With LDA, we obtain for the (110) surface of Zr2TiNi in P4mm (4.4 Å film) (remark: doubtful: it includes the strain energy of another functional's geometry) an E_surf of 1.77 J/m².
With r2SCAN, we obtain for the (11-20) surface of CaHgSn in P63mc (9.6 Å film) an E_surf of 0.75 J/m².
Calculations on a CaBiO₂Cl(010) slab in P2₁/m (4.1 Å thick layer) with LDA (remark: doubtful: it includes the strain energy of another functional's geometry) yield an E_surf of 0.63 J/m².
With PBEsol, we obtain for a Sc₄HfAl₂(112̄0) slab in R3̄m (9.6 Å thick layer) an E_surf of 1.42 J/m².
With r2SCAN, we obtain for the (11-20) surface of ScVO3 in R-3 (7.7 Å film) an E_surf of 1.51 J/m².
Calculations on a V₃Mo(001) slab in Cmcm (4.3 Å thick layer) with LDA (remark: doubtful: it includes the strain energy of another functional's geometry) yield an E_surf of 3.02 J/m².
With PET-OMat-S (machine-learned potential), we obtain for the (100) surface plane of potassium manganese chloride (KMnCl₃) in P4/mbm (10.3 Å thick layer) (remark: not the ground state) an E_surf of 0.13 J/m².
Calculations on a MgZnIn(112̄0) slab in P6̄m2 (9.3 Å thick layer) with LDA (remark: doubtful: it includes the strain energy of another functional's geometry) yield an E_surf of 0.79 J/m².
Calculations on a RbIrTe₂(112̄0) slab in R3̄m (8.2 Å thick layer) with PBEsol yield an E_surf of 0.61 J/m².
With r2SCAN, we obtain for an Ag₂Al(100) slab in C2/m (4.9 Å thick layer) an E_surf of 1.07 J/m².
With r2SCAN, we obtain for a K₅AuP₂(112̄0) slab in R3̄m (5.6 Å thick layer) (remark: doubtful: it includes the strain energy of another functional's geometry) an E_surf of 0.33 J/m².
Calculations on a CaIrPtSi₂(100) slab in P4/nmm (8.2 Å thick layer) with HSE06 (remark: doubtful: it includes the strain energy of another functional's geometry) yield an E_surf of 1.60 J/m².
Calculations on a Zr₃NbN₃(001) slab in Cmcm (9.2 Å thick layer) with PET-OMat-S (machine-learned potential) yield an E_surf of 1.43 J/m².
Calculations on an IrPt₈(110) slab in I4/mmm (17.6 Å thick layer) with HISS (remark: doubtful: it includes the strain energy of another functional's geometry) yield an E_surf of 1.99 J/m².
Calculations on a Ra₂YMoO₆(110) slab in Fm3̄m (8.9 Å thick layer) with HISS (remark: doubtful: it includes the strain energy of another functional's geometry) yield an E_surf of 1.07 J/m².
Calculations on a MgCuZn₂Se₄(100) slab in I4̄2m (8.4 Å thick layer) with PET-OMat-S (machine-learned potential) yield an E_surf of 0.68 J/m².
Calculations on a K₅AuCl₄(010) slab in C2/m (4.4 Å thick layer) with r2SCAN yield an E_surf of 0.25 J/m².
With PBEsol, we obtain for a Ti₄NbGe₃(101) slab in I4/mcm (11.3 Å thick layer) an E_surf of 1.99 J/m².
Calculations on the (110) surface of Hf2FeIn in P4/mmm (6.4 Å film) with HISS (remark: doubtful: it includes the strain energy of another functional's geometry) yield an E_surf of 1.86 J/m².
With SevenNet-l3i5 (machine-learned potential), we obtain for a Mo₂GaC(112̄0) slab in R3m (6.0 Å thick layer) an E_surf of 2.01 J/m².
With HSE06, we obtain for a Pd₄Cu₅(001) slab in Immm (10.6 Å thick layer) (remark: doubtful: it includes the strain energy of another functional's geometry) an E_surf of 1.55 J/m².
With rMS-RPBEl, we obtain for a Mg₂RuIn(0001) slab in P6₃/mmc (8.3 Å thick layer) an E_surf of 0.93 J/m².
With optB88-vdW, we obtain for the (110) surface of CaZnSn in F-43m (9.3 Å film) (remark: doubtful: it includes the strain energy of another functional's geometry) an E_surf of 0.87 J/m².
With PBEsol, we obtain for the (11-20) surface of Al in R-3m (11.4 Å film) an E_surf of 1.09 J/m². When Al (Fm-3m) is measured, the mean surface energy is 0.98 J/m² (crystal-vapor).
With PET-MAD-S 1.6 (machine-learned potential), we obtain for a L12 MgPt₃(111) slab (11.3 Å thick layer) an E_surf of 1.58 J/m².
With vdW-DF-C09, we obtain for an Au₂Ag₇Ga₂(010) slab in C2/m (4.0 Å thick layer) (remark: doubtful: it includes the strain energy of another functional's geometry) an E_surf of 1.53 J/m².
Calculations on a Sr₂CN₂F₂(112̄0) slab in P3̄m1 (6.0 Å thick layer) with SevenNet-l3i5+D3(BJ) (machine-learned potential) yield an E_surf of 0.71 J/m².
With EAM (force field), we obtain for a Cu₃Al₅(100) slab in C2/m (9.2 Å thick layer) an E_surf of 1.19 J/m².
Calculations on the (001) surface of CoGe in Pnma (12.1 Å film) with optB86b-vdW (remark: doubtful: it includes the strain energy of another functional's geometry) yield an E_surf of 2.08 J/m².
Calculations on a WCoNi₂Si₅(112̄0) slab in P3m1 (5.6 Å thick layer) with r2SCAN yield an E_surf of 1.85 J/m².
With MACE-MPA-0 (machine-learned potential), we obtain for a MgCd₃Se₃Te(112̄0) slab in P3m1 (4.4 Å thick layer) an E_surf of 0.21 J/m².
Calculations on a VPd₂Au(112̄0) slab in R3m (6.9 Å thick layer) with HSE06 (remark: doubtful: it includes the strain energy of another functional's geometry) yield an E_surf of 1.37 J/m².